First-principles data

Boltzmann equation in r2SCAN+U predicts that tetragonal Sr3CaMn2O8 [P4mm] (remark: without scattering by spins) has a κL,max/κL,min at 300 K from the r²SCAN+U phonon BTE of 1.96, a minimum over directions of the lattice thermal conductivity κl at 300 K from Boltzmann transport using r2SCAN with a Hubbard U correction of 2.68 W/(m K) and an average lattice thermal conductivity at 300 K (r2SCAN+U) of 4.39 W/(m K).
the Boltzmann equation for a metal (r2SCAN, scaled by Ziman's formula, with PBEsol's spin-orbit correction) gives orthorhombic RhSn [Pnma] a Ziman resistivity ρe-ph at T = 77 K (r²SCAN plus SOC correction, if any) of 3.42 μΩ·cm.
HSE06 gives tetragonal LiCu2VS4 [P-42m] (temperature: 300) a largest eigenvalue of the κl tensor at 300 K (HSE06 + BTE) of 7.87 W/(m K), an average isotopically pure lattice thermal conductivity at 300 K (BTE, HSE06) of 6.49 W/(m K), a four-phonon scattering fraction for heat-carrying phonons at 300 K (BTE, HSE06) of 16.5 %, a HSE06 BTE mean free path Λ50 at 50% thermal conductivity accumulation at 300 K of 64.8 nm, a κL along a at 300 K (HSE06, BTE) of 7.87 W/(m K) and a b-axis lattice thermal conductivity at 300 K (HSE06, phonon BTE) of 7.87 W/(m K).
r2SCAN+rVV10 gives the (001) surface of BeSiSb2 [I-42d] a surface energy σ of 1.08 J/m2.
r2SCAN predicts that tetragonal CrNb2O6 [P42/mnm] has a bulk modulus B0 of 240 GPa.
r2SCAN+rVV10 predicts that the (0001) facet of hexagonal TaNb3S8 [P-6m2] has a surface energy σ of 0.19 J/m2.
r2SCAN predicts that Ti4Ag3 [I4/mmm] has a net spin moment of 0.00 μB/atom.
r2SCAN gives Cs2PbSi [I-42d] (temperature: 300) a κL along the highest-κ direction at 300 K (r2SCAN, BTE) of 0.20 W/(m K), a mean κ_lat at 300 K with no phonon–isotope scattering (r2SCAN phonon BTE) of 0.20 W/(m K), a τ_4ph⁻¹/τ_tot⁻¹ for heat-carrying modes (r2SCAN-BTE, T = 300 K) of 8.6 %, a phonon mean free path at 50% cumulative lattice thermal conductivity at 300 K (BTE, r2SCAN) of 15.7 nm, a κ_lat along the a axis at 300 K from the phonon Boltzmann equation in r2SCAN of 0.20 W/(m K) and a b-axis lattice thermal conductivity at 300 K from the Boltzmann transport equation with r2SCAN of 0.20 W/(m K).
HSE06 predicts that orthorhombic Cu2GeO3 [Cmc21] has a net spin moment of 0.00 μB/atom.
r2SCAN, with independent particles predicts that tetragonal LaGd4Y3O8Te2F4 [P4mm] (gap: own, wavelength: 193, period: 100, width: 30, height: 150) has an optical constant n of the film at a wavelength of 193 nm of 2.07 and a k_film(193 nm) of 1.17.
Boltzmann equation in r2SCAN predicts that hexagonal KTaW2Si6N12 [P-62m] (temperature: 300) has a r2SCAN BTE lattice thermal conductivity at 300 K, averaged over x, y and z of 76.03 W/(m K), a lattice thermal conductivity along the least conductive direction at 300 K (r2SCAN) of 1.88 W/(m K), a κL,max/κL,min (r2SCAN, 300 K) of 60.1, an average frequency-normalised phonon broadening at 300 K at the r2SCAN level of 0.3 % and a fractional contribution of intermode tunnelling to κph at T = 300 K from the phonon Boltzmann equation in r2SCAN of 2.02 %.
HSE06 predicts that monoclinic SrAl2GeO6 [P21/c] has a calculated Eg^dir of 5.60 eV.